Calculated properties

RPBE predicts that Bi replacing Ge (BiGe) in trigonal GeSi₅ [P3̄m1, no. 164] (1/8 substitution) (remark: doubtful) has a net spin moment of the cell of 0.000 μB and a largest spin moment on one atom of 0.000 μB.
r²SCAN predicts that Se replacing Br (SeBr) in cubic K₃CsBr₄ [Im3̄m, no. 229] (dopant: Se, 25%) has a net spin moment of the cell of 1 μB and a largest spin moment on one atom of 0.509 μB.
GGA-PBEsol gives a neutral missing N atom (VN) (site 1 of 8) in monoclinic GeSi₅N₈ [Pm, no. 6] (28-site supercell) (remark: doubtful) a net spin moment of the cell of 0.978 μB.
TASK gives Bi replacing Ge (BiGe) in orthorhombic hafnium germanate [Cmmm, no. 65] (1/4 substitution) (remark: doubtful) a net spin moment of the cell of 0.500 μB and a largest spin moment on one atom of 0.107 μB.
revPBE gives Ag replacing Cd (AgCd) (site 3 of 6) in trigonal Cd₆S₅Se [P3m1, no. 156] (dopant: Ag, 16.7%) (remark: doubtful) a net spin moment of the cell of 0.027 μB and a largest spin moment on one atom of 0.010 μB.
LDA gives Ga replacing Si (GaSi) in monoclinic GeSiO₄ [Pc, no. 7] (1/4 substitution) a net spin moment of the cell of 1 μB and a largest spin moment on one atom of 0.157 μB.
WC gives N substituting for O (site 1 of 9) in Ba2SrTi3O9 [Pm] (11.1% N) a net spin moment of the cell of 1 μB and a largest spin moment on one atom of 0.285 μB.
GGA-PBE predicts that a neutral missing Si atom (VSi) (next to 4 Si) in monoclinic GeSi₃ [P2/m, no. 10] (32-site supercell) (remark: doubtful) has a net spin moment of the cell of 0.113 μB and a largest spin moment on one atom of 0.023 μB.
MS2 gives a neutral missing P atom (VP) in hexagonal Ga₂CaP₂ [P6₃/mmc, no. 194] (30-site supercell) (remark: doubtful: the moment doesn't fit the electron count, so bands are partly filled on this k-mesh) a net spin moment of the cell of 0.816 μB and a largest spin moment on one atom of 0.053 μB.
PBE+D3(BJ) predicts that a neutral missing Zr atom (VZr) in trigonal ZrHf₂S₆ [P3̄m1, no. 164] (36-site supercell) (remark: doubtful: the moment doesn't fit the electron count, so bands are partly filled on this k-mesh) has a net spin moment of the cell of 2.124 μB and a largest spin moment on one atom of 0.205 μB.
LDA predicts that P replacing Se (PSe) (site 2 of 4) in trigonal WSSe [P3m1, no. 156] (1/12 substitution) (remark: doubtful) has a net spin moment of the cell of 0.010 μB and a largest spin moment on one atom of 0.002 μB.
TPSS gives a neutral missing Ag atom (VAg) in delafossite silver aluminate [R3̄m, no. 166] (28-site supercell) a net spin moment of the cell of 1 μB and a largest spin moment on one atom of 0.094 μB.
vdW-DF-cx gives As replacing S (AsS) in rock-salt magnesium sulfide (dopant: As, 3.7%) a net spin moment of the cell of 0.998 μB and a largest spin moment on one atom of 0.266 μB.
GGA-PBEsol gives Hg substituting for In (site 2 of 3) in TlIn3N4 [P3m1] (1 in 12) (remark: doubtful) a net spin moment of the cell of 0.150 μB and a largest spin moment on one atom of 0.033 μB.
HSEsol predicts that a neutral As vacancy in In4AsSb2P [Pm] (32-atom cell) (remark: doubtful: the run may have ended in a false, metastable or unconverged electronic or spin state) has a net spin moment of the cell of 0.026 μB and a largest spin moment on one atom of 0.003 μB.
GGA-PBEsol predicts that a neutral missing In atom (VIn) in indium arsenide (32-site supercell) (remark: doubtful) has a net spin moment of the cell of 0.340 μB and a largest spin moment on one atom of 0.020 μB.
RPBE gives a neutral In vacancy in InAl3O6 [R3] (40-atom cell) a net spin moment of the cell of 3 μB and a largest spin moment on one atom of 0.423 μB.
GGA-PBE predicts that a neutral missing Al atom (VAl) in 2H delafossite copper aluminum oxide (biaxially strained by -2.4% in the (0001) plane, cell of 32 atoms) has a net spin moment of the cell of 3 μB and a largest spin moment on one atom of 0.244 μB.
SCAN predicts that In replacing Si (InSi) in willemite-II silicon nitride [I4̄3d, no. 220] (1/12 substitution) has a net spin moment of the cell of 1 μB and a largest spin moment on one atom of 0.094 μB.
PBE+D3 gives a neutral N self-interstitial (Nᵢ) in cubic lithium zinc nitride [F4̄3m, no. 216] (48-site supercell) a net spin moment of the cell of 1.074 μB and a largest spin moment on one atom of 0.426 μB.
GGA-PBEsol predicts that a neutral Zn vacancy in InGaZnO4 [R3m] (28-atom cell) has a net spin moment of the cell of 2 μB and a largest spin moment on one atom of 0.384 μB.
r²SCAN+rVV10 gives Fe replacing Co (FeCo) in cubic Co₂Ta [Fd3̄m, no. 227] (1/16 substitution) (remark: doubtful) a net spin moment of the cell of 24.08 μB.
GGA-PBE predicts that Ga replacing Mn (GaMn) in rhombohedral manganese selenide [R3̄m, no. 166] (1/14 substitution) has a net spin moment of the cell of 4 μB and a largest spin moment on one atom of 4.167 μB.
GGA-PBE predicts that a neutral Nb-on-Y antisite defect (NbY) (site 1 of 2) in monoclinic NbTaY₂O₈ [C2, no. 5] (24-site supercell) (remark: doubtful: the moment doesn't fit the electron count, so bands are partly filled on this k-mesh) has a net spin moment of the cell of 1.292 μB and a largest spin moment on one atom of 1.371 μB.
r²SCAN+rVV10 predicts that a neutral missing N atom (VN) in FeOCl-type hafnium nitride chloride (24-site supercell) (remark: doubtful) has a net spin moment of the cell of 0.488 μB and a largest spin moment on one atom of 0.075 μB.
GGA-PBE predicts that Au replacing Be (AuBe) in trigonal beryllium bromide [P3₁21, no. 152] (1/9 substitution) has a net spin moment of the cell of 0.999 μB and a largest spin moment on one atom of 0.312 μB.
r²SCAN predicts that neutral H at an interstitial site (Hᵢ) in cubic Al₄As₃P [P4̄3m, no. 215] (32-site supercell) has a net spin moment of the cell of 1 μB and a largest spin moment on one atom of 0.201 μB.
r²SCAN predicts that Ga replacing Ge (GaGe) (site 2 of 4) in triclinic Si₂GeN₄ [P1, no. 1] (1/4 substitution) (remark: doubtful: the moment doesn't fit the electron count, so bands are partly filled on this k-mesh) has a net spin moment of the cell of 0.507 μB and a largest spin moment on one atom of 0.137 μB.
GGA-PBEsol gives Sn replacing Sb (SnSb) (site 2 of 2) in monoclinic Al₄AsPSb₂ [Pm, no. 6] (1/8 substitution) (remark: doubtful) a net spin moment of the cell of 0.000 μB and a largest spin moment on one atom of 0.000 μB.
r²SCAN+rVV10 gives Se replacing S (SeS) in orthorhombic manganese sulfide [Cmc2₁, no. 36] (1/16 substitution) a net spin moment of the cell of 0.000 μB and a largest spin moment on one atom of 4.090 μB.
vdW-DF-cx gives Ag substituting for Zn in cubic perovskite KZnF3 [Pm-3m] (1 in 8) a net spin moment of the cell of 0.997 μB and a largest spin moment on one atom of 0.473 μB.
PBE+D3(BJ) predicts that In replacing Mo (InMo) in trigonal MoWSe₄ [P3̄m1, no. 164] (1/6 substitution) (remark: doubtful: the moment doesn't fit the electron count, so bands are partly filled on this k-mesh) has a net spin moment of the cell of 0.745 μB and a largest spin moment on one atom of 0.203 μB.